Task: estimate the r2SCAN+rVV10 result for the cross-layer V_S–F_S complex in freestanding single-layer 2H-WS$_2$ (remark: the same atoms are lower as another defect; a lower bound, as the guest's own compounds aren't counted; not checked against measurements).
Answer: formation energy when neutral (W-rich, with F from F2 gas) 0.08 eV and formation energy when neutral (S-rich, with F from F2 gas) 2.62 eV

Task: estimate the rev-vdW-DF2 result for an adatom of In on free-standing monolayer PdSe2 (pentagonal) (remark: not checked against measurements).
Answer: formation energy when neutral (from solid In) 0.50 eV